Calculated properties

Ru(0001), with a quarter layer of O in hcp hollows (2×2), surface Ru atom (bonded to 9 Ru, and to N of the adsorbate; 1.1 Å below the adsorbate-free surface's top heavy atom; one of 2 alike) beside intact adsorbed Sn(NMe2)4, coverage 0.99 per nm² | r²SCAN ΔSCF on r²SCAN+rVV10 geometries (remark: its lab check passed, but had no case like this; at best metastable, as a reacted form is lower; a bond of the surface opens) | Ru 3d5/2 core-level binding energy relative to EF (calibrated against one experimental peak) 279.79 eV | Ru 3d5/2 BE shift from the substrate signal -0.21 eV | initial-state Ru 3d5/2 chemical shift referenced to the substrate signal -0.15 eV | final-state term of ΔEB(Ru 3d5/2) relative to the substrate peak -0.06 eV
pristine RuAl(110), surface Ru atom (bonded to H, 6 Al and 4 Ru, and to Si of the adsorbate; 0.1 Å above the adsorbate-free surface's top heavy atom; one of 2 alike) beside reacted SiH2(NMe2)2 (split into C4H12N2Si (on Al and Ru) and 2 × H (on Ru)), adsorbate coverage of 1.00 per nm² | RPBE ΔSCF on r²SCAN+rVV10 geometries (remark: its lab check passed, but had no case like this; its calibration, in a metal, may not carry over; other products may be lower) | Ru 3d5/2 core-level binding energy relative to EF (calibrated against one experimental peak) 278.93 eV
gaseous ruthenium tetroxide (RuO4), Ru atom (bonded to 4 O), free gas-phase molecule | PBEsol ΔSCF on r²SCAN+rVV10 geometries (remark: its lab check passed, but lacked some of these elements; its calibration, in a metal, may not carry over; functionals disagree widely; less sure for a transition metal in a compound) | Ru 3d5/2 ionization potential (IP, relative to vacuum, aligned to one experimental line) 294.84 eV